{"formula": "Co1 Fe1 Y1", "sg": "Imma, #74", "xc": "DFT-r2SCAN", "unscreened plasma frequency [eV]": 3.44, "root-mean-square Fermi velocity [×10⁵ m/s]": 3.74, "figure of merit ρ0λ [×10⁻¹⁶ Ω m²]": 17.8, "lowest free-carrier plasma energy [eV]": 3.17, "maximum plasma frequency [eV]": 3.76, "resistivity × MFP along the best axis [×10⁻¹⁶ Ω m²]": 14.5}
{"formula": "K1 O5 P1 V1", "sg": "Pna2₁, #33", "xc": "DFT-HSE06", "calculated energy gap [eV]": 2.9}
{"formula": "Co1 Mg1 Si3", "sg": "Cmmm, #65", "xc": "DFT-r2SCAN", "wavelength of the dip in R(λ) [nm]": 480, "reflectivity at the dip wavelength [%]": 42}
{"formula": "Cl6 Cs1 Ge1 V1", "sg": "P312, #149", "xc": "r2SCAN+U+rVV10", "EFG Vzz (Cs) [×10²¹ V/m²]": -7.74, "ηQ(Cs)": 0.00, "Cs NQCC (absolute value) [MHz]": 0.642, "position of the highest-frequency peak in the cesium NQR spectrum [MHz]": 0.138, "EFG Vzz (Ge) [×10²¹ V/m²]": 1.00, "ηQ(Ge)": 0.00}